DFT results

the gas-phase oxidative addition Ru(CO)3 + CH3CH2I → Ru(C2H5)I(CO)3; ωB97X-D3(BJ); product C-I distance for the bond that was broken 3.35 angstrom; Mayer bond order (MBO) of the cleaved C–I bond in the product 0.00; Ru–C Mayer bond order in the product (new bond) 0.81
the reaction WCl5* + Si* → WCl4* + SiCl* on Si-terminated tetragonal WSi2(112) precovered with 14.5 Si per nm², 1.24 nm² cell; RPBE//rev-vdW-DF2 (remark: the surface itself rearranges; an adsorbed state may be short-lived; the layer rearranges into a lower form than its reference; the barrier may be too high, as the path starts above the reactants' lowest state; the search may have missed a lower arrangement of the layer; the path may rise further; only an estimate, as no saddle converged; further bonds break past the saddle); reverse Ea relative to isolated adsorbed products 2.85 eV
one Si adatom on H-terminated Ru(0001) with H in every fcc hollow; transition-state theory on rev-vdW-DF2 with r2SCAN+rVV10's prefactor (remark: the same calculation in r2SCAN+rVV10 missed its lab check on barriers); single-path hopping rate in the most favorable direction at 25 °C 12 s⁻¹; single-path hopping rate in the most favorable direction at 100 °C 2900 s⁻¹; single-path hopping rate in the most favorable direction at 250 °C 1.5e+06 s⁻¹; single-path hopping rate in the most favorable direction at 400 °C 4.8e+07 s⁻¹
the reaction SiH4* → SiH3* + H* on Si-terminated NbSi2(10-12) precovered with 7.8 CH3 per nm², 1.53 nm² cell; rev-vdW-DF2 (remark: this method missed its lab check on clean surfaces' barriers; the surface itself rearranges; the layer rearranges into a higher form than its reference, and a lower one may exist; may include a further rebuilding of the surface); energy barrier for the surface reaction from the adsorbed initial state 0.05 eV; reverse Ea relative to isolated adsorbed products 0.68 eV; TS energy shift, covered minus clean surface, gas-referenced 0.60 eV
(111) face of bare aluminum, ordered monolayer of the thiol C4H10S (R-SH → RS* + ½ H2, R = butyl), 4.15 molecules per nm², 2 per cell; rev-vdW-DF2 (remark: not checked against measurements); substrate work function before coating 4.23 eV
alpha-Al2O3 (R-3c), La-Ga pair (La_{Al}–Ga_{Al}), charge -1, spin 1/2, about C1 symmetry; r2SCAN on HSE06 geometries (remark: this charge is never the stable one); integrated spin density summed over all Al sites 0.03 electrons; integrated spin density summed over all Ga sites 0.44 electrons; integrated spin density summed over all La sites 0.00 electrons; integrated spin density summed over all O sites 0.53 electrons
intermediate in the aqueous oxidation of the Si-Si bond of SiH(OSiH3)(SiH3)-SiH3 (a cluster model of silicon's native oxide) by H2SO5, 3 further explicit waters, etchant at 1 mol/L, its parts already together, multistep oxidation; at this point: adduct; B3LYP-D4/C-PCM; Si-Si bond distance (bond to the leaving group) 2.358 angstrom
bare (110) surface of GaAs, etch step *GaCl + HCl(g) → *GaCl-Cl + H (on 1 As), where Cl is shared with Ga (HCl splitting its H-Cl bond; once the site has reacted with 1 HCl), 1.35 nm² cell; RPBE//r2SCAN+rVV10 (remark: not checked against measurements); binding energy of the reactant to the surface (negative if bound) -0.16 eV; energy of the product state with respect to the non-interacting reactants -0.01 eV
bare, unpassivated NiSi(010) (space group No. 62, Pnma setting, b shortest), surface Ni atom (bonded to 5 Si, and to Al of the adsorbate; 0.2 Å below the adsorbate-free surface's top heavy atom) beside intact adsorbed AlMe2(OiPr), coverage 0.44 per nm²; r2SCAN+rVV10 (remark: the thin slab distorts; the surface is metastable, as it has a lower form; at best metastable, as a reacted form is lower); smallest bonded Ni–Si distance 2.26 angstrom; max. Ni-Si bond distance 2.65 angstrom; Ni–Al(ads) bond length 2.40 angstrom
two-dimensional TiOI2 monolayer with the NbOI2-type lattice, relaxed from a polar start; r2SCAN+rVV10 (remark: not checked against measurements); valence-band maximum (VBM) at Γ vs. vacuum above the slab -5.512 eV; energy of the conduction band bottom at the zone centre with the top-side vacuum level set to zero -5.066 eV
Ru2Al3 (I4/mmm), Fe diffusion via vacancies, on Al's site, paired with a vacancy of Al; RPBE on r2SCAN geometries (remark: not checked against measurements; an upper bound; activation energies built on it missed their lab check); in-plane migration barrier, (001) plane 0.78 eV; upper bound on the migration barrier for three-dimensional diffusion 2.91 eV; E_saddle,max (solute hops) − E_min (solute–vacancy pair) 0.55 eV
AsH3 adsorbed on bare Ni(111), coverage 1.20 per nm², intact; RPBE (remark: the same calculation in r2SCAN+rVV10 missed its lab check; at best metastable, as a reacted form is lower in r2SCAN+rVV10); E_ads (negative for stable adsorption) -0.48 eV
low quartz (SiO2), Ga-Al pair (Ga_{Si}–Al_{Si}), charge -1, spin 1/2, about C1 symmetry, nucleus: Si with 4 O at 1.58 to 1.62 Å, 3.91 Å from the atom with the most spin; HSE; Voronoi spin population of the atom 0.001 electrons; Nd↑ − Nd↓ in the atom's PAW sphere 0.001 electrons
wurtzite AlN (P6_3mc), vacancy-Sc pair (v_{N}–Sc_{Al}), charge 0, spin 1/2, about Cs symmetry, nucleus: Sc with 4 N at 2.08 to 2.88 Å, part of the defect and with the most spin; DD-PBE0 on HSE06 geometries (remark: not checked against measurements); ⁴⁵Sc quadrupolar coupling constant CQ 26.8 MHz
gas-phase ion-pair formation e⁻ + SbMe2(NiPr2) → SbMe(NiPr2)⁺ + CH3⁻ + e⁻; ωB97M-V//ωB97X-D3(BJ) (remark: not checked against measurements); 0 K thermochemical threshold energy 8.62 eV
bare MgO(100), ordered monolayer of the amine C18H39N (R-NH2 → RNH2*, R = octadecyl), 3.25 molecules per nm², 2 per cell; r2SCAN+rVV10 on rev-vdW-DF2 geometries (remark: not checked against measurements); per-molecule reaction energy ΔEr (from the uncoated surface and gaseous reactant, ΔEr < 0 favorable) -2.18 eV
monoclinic ZrO2, Se incorporated on the O sublattice, on the O site with 4 Zr neighbours at a mean 2.21 Å, net spin 0 μB at charge +6 and 1 μB at charge +5, in a metastable form at charge +6; DD-r2SCAN (remark: it has rearranged away from the named sites; one charge is never the lowest (negative U); an unsure charge correction; such values missed their lab check); vertical emission energy for radiative capture of an electron by the defect in charge state +6 1.65 eV
TaN (P-6m2), Ge migration by the interstitial mechanism; optB86b-vdW on r2SCAN geometries (remark: not checked against measurements); in-plane migration barrier, (001) plane 3.40 eV; upper bound on the migration barrier for three-dimensional diffusion 5.46 eV; solution energy at the highest saddle point, relative to bulk Ge 13.25 eV; energy of the true interstitial relative to the lowest-energy configuration, in which it occupies a host site 2.74 eV; direct interstitial hopping barrier (no intermediate substitutional configuration) 1.53 eV
reaction HfCp(NH)Cl2* → HfCpCl2* + NH* on Hf/N-terminated HfN(100); rev-vdW-DF2 (remark: this method puts whole depositions too far uphill); reaction energy relative to isolated adsorbed species, without coadsorbate interactions 1.38 eV
H3PO4-induced splitting of TiF3-OTi(OH)3 (TiO2 model cluster) at its Ti–O bond under aqueous conditions, 3 further explicit waters, etchant at 1 mol/L, a path on which the metal first binds the new group; ωB97M-V/SMD//B3LYP-D4 (remark: this method missed its lab check; the metal has fewer neighbors than in many solids, so may react far more easily than its film; the metal may hold too few waters; ωB97M-V's barriers on metals are below measured ones; forms with a further bridge, which can be much lower, were left out); Gibbs free energy of activation ΔG‡ at 25 °C for the greatest climb from the reactants or any previously reached minimum 50.3 kJ mol⁻¹; log10 of the Eyring rate constant per bond (s⁻¹) at 25 °C and 1 M etchant 4.0
1L-HfSe2 on polar 1L-In2Te3 (α-In2Se3 type), 2×2 on √3×√3 cells, rotated by 30°, the polar layer strained to fit, the polar layer's dipole away from HfSe2, which lies on its sixfold side; rev-vdW-DF2 with spin-orbit coupling (remark: not checked against measurements); VBM relative to the vacuum level above, at Γ of the folded supercell Brillouin zone -5.490 eV; layer 1 contribution to the VBM (layers counted from the bottom) 1 %; layer 2 contribution to the VBM (layers counted from the bottom) 99 %; conduction-band minimum (CBM) at Γ in the folded zone, measured from the upper vacuum level -5.197 eV; layer-resolved CBM weight (layer 1, numbered bottom to top) 2 %; layer-resolved CBM weight (layer 2, numbered bottom to top) 98 %
clean Si(001)-2×1, reaction GeH3C4H9(g) → GeH2C4H9* + H* (dissociative adsorption) at neighbouring atoms of two dimers in one row (bare Si and bare Si), 2.36 nm² cell; r2SCAN+rVV10 (remark: so low a frequency is only rough); lower limit of the transition-state imaginary vibrational frequency 98 1/cm
bare tetragonal SrTiO3(001), SrO-ended, ordered monolayer of the phosphonic acid C6H7O3P (R-PO(OH)2 → RPO3H* + H*, R = phenyl, H* on a surface anion), 2.2 molecules per nm², 2 per cell; rev-vdW-DF2 (remark: this kind of calculation missed its lab check; such tilts were far too large; protons moved, so the layer isn't quite the equation's product; includes a rearrangement of the surface); average tail tilt angle from the surface normal 29.5 °
(0001) face of bare cobalt, ordered monolayer of the phosphonic acid C7H9O3P (R-PO(OH)2 → RPO3H* + ½ H2, R = benzyl), 4.76 molecules per nm², 2 per cell; rev-vdW-DF2; mean count of surface attachment bonds 3 per molecule; average O(molecule)–Co(surface) bond distance 2.11 angstrom